Computed values

| formula | case | theory | remark | quadrupole coupling C_Q of ¹⁷O [MHz] |
|---|---|---|---|---|
| non-crystalline In-Zn oxide of metal composition In:Zn = 1:3 | O atom (bonded to 2 In and 2 Zn; 3.07 Å from the defect) at interstitial H (charge -1; as a hydroxyl; nearest metals Zn at 2.6 Å, In at 2.7 Å, In at 2.8 Å, Zn at 2.9 Å and Zn at 2.9 Å) | LAK on r2SCAN geometries | such values missed their lab check; a learned potential made the glass; it may ionize in a larger cell; metals trap two of the electrons, and in HSE06 such forms are almost never as stable as charge +1; the sign means little, as η is near 1 | 1.87 |